Compound, Space group, Case, Theory, Remark, Substitution energy E_sub [eV]
In4Sn3O12, P1, "Mg substituting for In (site 3 of 4), 1 in 8", r²SCAN+D3(BJ), -, 0.05
rhombohedral In₄GaN₅, R3m, "oxygen-on-nitrogen substitution (site 5 of 5), site fraction 1/15", r²SCAN+D3(BJ)-ATM, -, -2.27
A15 V3Pt, Pm-3n, "Ta substituting for V, 1 in 24", PBEsol, -, 0.20
CrTi2Ge2, P4/mbm, "W substituting for Ti, 1 in 12", TM, doubtful: it includes the strain energy of another functional's geometry, 1.83
MoPt3, P4/mmm, "Mn substituting for Mo, 1 in 9", HSE06, -, -0.44
tetragonal CrPt₅P, P4/mmm, "cobalt-on-chromium substitution, site fraction 1/4", r²SCAN+rVV10, doubtful: it includes the strain energy of another functional's geometry, 0.80
rhombohedral Sr₂CuO₂Cl, R3̄m, "fluorine-on-oxygen substitution, site fraction 1/8", HSE06, -, 0.56
tetragonal MnGaGe, P4/nmm, "scandium-on-manganese substitution, site fraction 1/8", PET-OMat-S (machine-learned potential), -, -0.17